Calculated properties

crystal	symmetry	case	functional	remark	result
TiC	Fm-3m	W migration by the vacancy mechanism, on Ti's site, paired with a vacancy of Ti	HSE06 on r2SCAN geometries	not checked against measurements; a lower, disordered structure isn't counted; a lower path may be missing; a hybrid on so coarse a k-mesh is unreliable in a metal; activation energies built on it missed their lab check	barrier to long-range 3D migration 5.83 eV
c-BAs	-	lithium diffusing interstitially, path: the lowest for long-range travel, charge +1	PBEsol	not checked against measurements	E_m 1.36 eV; migration volume (positive if pressure raises the barrier) 2.7 Å3; dE_m/dε for in-plane biaxial strain, (001) plane (ε > 0 in tension) -35 meV/%; minimum strain derivative of the migration barrier over orientations, uniaxial stress along [110] (tensile strain positive) -40 meV/%; maximum strain derivative of the migration barrier over orientations, uniaxial stress along [110] (tensile strain positive) 6 meV/%
NbC	Fm-3m	vacancy-mediated tungsten diffusion, substitutional on the Nb site, paired with V_Nb	PBEsol on r2SCAN geometries	not checked against measurements; the ideal crystal is unstable in this method; activation energies built on it missed their lab check	barrier to long-range 3D migration 5.03 eV; highest saddle-point energy for solute jumps, relative to the most stable solute–vacancy pair 4.95 eV
Ir	Fm-3m	vacancy-mediated iron diffusion, substitutional on the Ir site, paired with V_Ir	PBEsol on r2SCAN geometries	not checked against measurements	barrier to long-range 3D migration 2.52 eV; highest saddle-point energy for solute jumps, relative to the most stable solute–vacancy pair 1.58 eV; impurity–vacancy binding energy (positive if attractive) -0.11 eV
Ta5N6	P6_3/mcm	copper diffusing interstitially	r2SCAN	not checked against measurements; the ideal crystal is unstable in this method	migration energy in the (001) plane 3.36 eV; upper bound on the 3D migration barrier 8.86 eV; E_sol of Cu at the highest saddle point (μ_Cu = E_bulk) 6.07 eV
CuAl	C2/m	Cu–vacancy pair on the Al sublattice, angle between the a and c axes of 125°	RPBE	the same calculation in r2SCAN missed its lab check on diffusion in compounds; its lowest form is Cu vacancy plus 2 × Cu on Al's site; a lower path may exist	E_m (∥ a) 1.33 eV; activation energy for diffusion along a (formation + migration), stoichiometric crystal at 300 °C 2.44 eV; diffusion barrier along [100] with the lowest metastable state along the pathway as the energy zero 1.18 eV; E_m along b 1.05 eV; total diffusion barrier along the b axis including defect formation, at stoichiometry and 300 °C 2.15 eV; saddle-point energy relative to the unreconstructed defect, along b 0.90 eV
ZrN	Fm-3m	molybdenum diffusing interstitially	RPBE on r2SCAN geometries	not checked against measurements	barrier to long-range 3D migration 1.40 eV; E_sol of Mo at the highest saddle point (μ_Mo = E_bulk) 10.69 eV
adsorbed Al atom on Al-terminated RhAl(100) (CsCl structure)	-	without reconstruction, thermodynamically most stable termination	RPBE	the same calculation in r2SCAN missed its lab check on pure metals' adatoms; uses lower magnetic states in which it wasn't relaxed; this ideal face wouldn't be stable in equilibrium	activation energy for migration 0.63 eV
diffusion of the Sc vacancy along the coincidence interface of Al3Sc(111) with Ti(0001)	-	matched at 1:4 surface cells, rotated by 0°, Ti strained by -1.6% and -1.6%	r2SCAN	this method missed its lab check; an idealized interface	migration energy barrier in the [10-1] direction 2.35 eV; migration energy barrier in the [-12-1] direction 2.35 eV; lowest activation energy for migration along the boundary minus that in the bulk -1.53 eV; migration barrier in the easiest direction minus the bulk's, plus the segregation energy -1.56 eV
w-AlN	-	nickel diffusing interstitially, path: the lowest for long-range travel within one plane, charge 0	PBEsol	not checked against measurements	E_m 0.95 eV; migration volume (positive if pressure raises the barrier) 1.1 Å3; dE_m/dε for in-plane biaxial strain, (001) plane (ε > 0 in tension) -12 meV/%; minimum strain derivative of the migration barrier over orientations, uniaxial stress along [100] (tensile strain positive) -30 meV/%; maximum strain derivative of the migration barrier over orientations, uniaxial stress along [100] (tensile strain positive) 13 meV/%
ferroelectric orthorhombic HfO2	-	diffusion of oxygen-site fluorine via oxygen vacancies, path: the lowest for long-range travel along one line, charge +3	HSE06	the pair may not be bound; not checked against measurements	E_m 0.57 eV
Mo	Im-3m	W migration by the vacancy mechanism, on Mo's site, paired with a vacancy of Mo	RPBE on r2SCAN geometries	not checked against measurements	barrier to long-range 3D migration 1.44 eV; highest saddle-point energy for solute jumps, relative to the most stable solute–vacancy pair 1.44 eV; impurity–vacancy binding energy (positive if attractive) 0.00 eV
WC	P-6m2	Mn migration by the vacancy mechanism, on C's site, paired with a vacancy of C	optB86b-vdW on r2SCAN geometries	not checked against measurements; activation energies built on it missed their lab check	migration energy in the (001) plane 3.24 eV; upper bound on the 3D migration barrier 5.09 eV
TaC	Fm-3m	aluminum diffusing interstitially	r2SCAN	not checked against measurements	barrier to long-range 3D migration 2.50 eV; E_sol of Al at the highest saddle point (μ_Al = E_bulk) 10.60 eV
θ-TaN	-	diffusion of tantalum-site germanium via tantalum vacancies, path: the lowest for long-range travel within one plane	r2SCAN	not checked against measurements	E_m 2.94 eV
rock salt MgO	-	carbon diffusing interstitially, path: the lowest for long-range travel, charge 0	PBEsol	not checked against measurements	E_m 2.71 eV; migration volume (positive if pressure raises the barrier) 0.9 Å3
Sc vacancy on Al/Sc-terminated C15 Al2Sc(110)	-	without reconstruction, thermodynamically most stable termination	PBEsol	the same calculation in r2SCAN missed its lab check on pure metals' adatoms; this ideal face wouldn't be stable in equilibrium	activation energy for migration along [-110] 1.02 eV; Q_∥ (E_f + E_m) for diffusion parallel to [-110], stoichiometric crystal at 300 °C 1.57 eV
surface Pd vacancy on Pd-terminated Pd2Si(10-11) (Fe2P structure)	-	without reconstruction, thermodynamically most stable termination	RPBE	the same calculation in r2SCAN missed its lab check on pure metals' adatoms; a lower path may exist; the crystal distorts easily, so it may depend on the cell; the path runs obliquely to this direction	activation energy for migration along [010] 1.49 eV; Q_∥ (E_f + E_m) for diffusion parallel to [010], stoichiometric crystal at 300 °C 1.83 eV; hopping barrier across [010] 1.49 eV; diffusion activation energy normal to [010], including the defect formation energy, for the stoichiometric crystal at 300 °C 1.83 eV
Ti2CN	I41/amd	Co migration by the interstitial mechanism, an ordered alloy	RPBE on r2SCAN geometries	not checked against measurements	diffusion barrier along [100] 0.79 eV; barrier to long-range 3D migration 1.15 eV; E_sol of Co at the highest saddle point (μ_Co = E_bulk) 6.01 eV
diffusion of the Ti self-interstitial along the (101) twin boundary in C54 TiSi2	-	a, b, c in order of increasing length	PBEsol	not checked against measurements; a path might leave an antisite behind; may depend on the cell's width	migration energy barrier in the [010] direction 1.25 eV; lowest activation energy for migration along the boundary minus that in the bulk -0.08 eV; migration barrier in the easiest direction minus the bulk's, plus the segregation energy -0.06 eV
NiAl	Pm-3m	Ni–vacancy pair on the Al sublattice	RPBE	the same calculation in r2SCAN missed its lab check on diffusion in compounds; its lowest form is Ni vacancy plus 2 × Ni on Al's site	E_m 1.82 eV; diffusion activation energy Q, E_f + E_m, stoichiometric composition at 300 °C 3.43 eV; energy of the migration saddle point above the unreconstructed defect configuration 1.31 eV
WSi2	I4/mmm	platinum diffusing interstitially	PBEsol on r2SCAN geometries	not checked against measurements	migration energy in the (001) plane 3.63 eV; upper bound on the 3D migration barrier 4.01 eV
diffusion of the interstitial Al along the Σ3 (112)[1-10] symmetric tilt grain boundary in rock-salt TiN	-	-	PBEsol	not checked against measurements; a path might leave an antisite behind	migration energy barrier in the [11-1] direction 5.60 eV; lowest activation energy for migration along the boundary minus that in the bulk 0.47 eV; migration barrier in the easiest direction minus the bulk's, plus the segregation energy -7.02 eV
Cu	Fm-3m	Co migration by the vacancy mechanism, on Cu's site, paired with a vacancy of Cu	optB86b-vdW on r2SCAN geometries	not checked against measurements	barrier to long-range 3D migration 0.94 eV; highest saddle-point energy for solute jumps, relative to the most stable solute–vacancy pair 0.94 eV; impurity–vacancy binding energy (positive if attractive) 0.03 eV